First-principles data

formula & symmetry & method & result \\
\hline
FHfKSe$_{2}$ & P2$_{1}$/m & HSE06 & computed band gap 2.09 eV \\
CaGa$_{2}$Ni$_{4}$ & P4$_{2}$/mnm & r²SCAN & real part of the dielectric constant at a wavelength of 633 nm -8.6; imaginary part of the relative permittivity at 633 nm 20 \\
CoIr$_{2}$Te$_{6}$ & C2/m & r²SCAN & elastic tensor component C$_{11}$ 203 GPa; elastic tensor component C$_{12}$ 45.0 GPa; elastic tensor component C$_{13}$ 53.5 GPa; elastic tensor component C$_{22}$ 166 GPa; elastic tensor component C$_{23}$ 39.6 GPa; elastic tensor component C$_{33}$ 110 GPa \\
HfMoO$_{4}$ & I4$_{1}$/amd & r²SCAN+U & shear modulus G 145 GPa; elastic modulus (E) 371 GPa; Poisson's ratio 0.28; ρ$_{calc}$ 8.98 g/cm3; B 278 GPa; universal anisotropy factor A$_{U}$ 0.85 \\